revPBE0 predicts that Mg3BN3 (P4/mmm) (ε_biax = +3% in the (001) plane) has a computed band gap of 1.70 eV.
DFT (PBEsol) predicts that BaAlAuGa2 (Imm2) (remark: without LO-TO splitting) has a highest phonon wavenumber at q = 0 (without LO–TO splitting) of 247 cm⁻¹.
DFT (LDA) predicts that Ta4AuC2As (P-6m2) has a mean atomic volume of 14.0 Å3/atom.
hybrid DFT (HSE06) gives CdAs2 (I4_122) (-1.6% [110] uniaxial strain) a computed minimum direct energy gap of 1.460 eV.